DFT results

compound & space group & system & theory & remark & result \\
\hline
IGZO & P2/m & interstitial zinc, cation-ordered cell, minimum-energy defect configuration for every charge state & r²SCAN & the same atoms are lower as another defect; not checked against measurements & relaxation volume in charge state +2 with the Fermi level at the valence band maximum 20.4 Å^3; charge-state +2 relaxation volume, Fermi level pinned to the conduction band edge 26.8 Å^3; strain derivative of the defect formation energy, dE_f/dε, for biaxial tension in the (001) plane, q = +2, E_F at the VBM 166 meV/%; dE_f/dε (uniaxial stress ∥ [100], tensile ε > 0, q = +2, E_F = E_VBM) 10 meV/% \\
isolated N⁰–Cu⁰ atom pair & - & lowest state found, E(AB) − E(A) − E(B) & scalar-relativistic Hartree-Fock & not checked against measurements & E_int at R = 1.5 Å 2.493 eV \\
stepped Rh(211) with one Rh atom at a depth of 2.2 Å replaced by N & - & N moves off-site on relaxation & r2SCAN+rVV10 on rescaled rev-vdW-DF2 geometries & the same calculation in rev-vdW-DF2 missed its lab check on pure metals; the slab may have a lower magnetic state; metastable, as a structure with a displaced host atom lies lower & N-on-Rh defect formation energy E_f (chemical potentials: gas-phase NH3 − 3/2 H2 for N, elemental solid for Rh) 1.81 eV; E_segr from a like site at 4.5 Å depth to this site (negative if exothermic) -1.88 eV \\
dissociation step *SiH3SiH2SiH2 → *SiH2SiH2 + *SiH3 on the (111) facet of NiSi terminated by both Ni and Si & - & - & harmonic transition-state theory on optB88-vdW//rev-vdW-DF2 & the same calculation in rev-vdW-DF2 missed its lab check on barriers & log10(k_1/s⁻¹), forward step, T = 200 °C 4.5; log10(k_1/s⁻¹), forward step, T = 300 °C 5.8; log10(k_1/s⁻¹), forward step, T = 400 °C 6.6; log10 of the reverse rate constant in s⁻¹ at 300 °C, per site at unit coverages -3.4 \\
monoclinic (P21/c) HfO2 with Ce on 12.5% of the cation sites & - & stress-free, one quasi-random Hf28Ce4O64 cell & HSE & not checked against measurements & computed band gap E_g (counting any defect levels) 4.1 eV \\
α-AlF3(01-12) at its fivefold site & - & reaction Al(CH3)2* + F* + Al(CH3)3(g) → Al(CH3)3* + AlF(CH3)2(g) at a top Al atom (originally bonded to 5 F), 1.92 nm² cell & HSE06-D3(BJ)//r2SCAN+rVV10 & not checked against measurements; a state may be metastable; includes a rearrangement of the surface & reaction energy of the ligand's uptake 0.76 eV \\
isolated N⁰–Au⁰ atom pair & - & lowest state found, E(AB) − E(A) − E(B) & scalar-relativistic CCSD(T) & not checked against measurements & E_int at R = 0.5 Å 858.7 eV; E_int at R = 0.6 Å 473.3 eV; E_int at R = 0.7 Å 265.5 eV; E_int at R = 0.8 Å 152.7 eV; E_int at R = 0.9 Å 89.86 eV; E_int at R = 1 Å 53.34 eV \\
T1-pentamolybdenum trisilicide & - & - & r²SCAN & not checked against measurements & squared Drude plasma frequency (ħω_p)² along a 12.5 eV²; c-axis Drude plasma energy squared 10.4 eV² \\
SnH2Cl → SnHCl + H (gas phase) & - & - & B2GP-PLYP-D3(BJ)//ωB97X-D3(BJ) & not checked against measurements & bond dissociation energy at 0 K 1.47 eV \\
the aqueous conversion of [Ag(H2O)5]⁺ (trigonal bipyramidal, singlet) to [Ag(H2O)4]⁺ (tetrahedral, singlet) & - & balanced by liquid water & PBE0-D3(BJ)/SMD//B3LYP-D4 with no outer waters & not checked against measurements; a structure keeps a stray imaginary mode & ΔG⦵ at 25 °C -3.1 kJ/mol \\
electron-induced loss of a singly charged chlorine cation from gas-phase WHCl4 leaving neutral WHCl3 and 2 free electrons & - & - & CCSD(T)//ωB97X-D3(BJ) & not checked against measurements & 0 K thermochemical threshold energy 15.75 eV \\
amorphous Si3N4, surface groups: 4.3 NH2/nm² + 4.3 NH/nm² & - & reaction N-H* + Hf(OtBu)4 → N-Hf(OtBu)3* + tBuOH (Hf(OtBu)4 = tetrakis(tert-butoxo)hafnium), 2.33 nm² slab cell, gas phase at 10 Pa & transition-state theory on rev-vdW-DF2//r2SCAN+rVV10 & this method missed its lab check on sticking probabilities; its edge-sharing tetrahedra may be unusually reactive; one patch of a glass that a learned potential made; the slab has a lower form & log10 of the net rate per site in s⁻¹ at 150 °C, ignoring competing reactions 1.0; log10 of the net rate per site in s⁻¹ at 250 °C, ignoring competing reactions -0.6; log10 of the net rate per site in s⁻¹ at 350 °C, ignoring competing reactions -1.6; log10 of the net rate per site in s⁻¹ at 450 °C, ignoring competing reactions -2.3 \\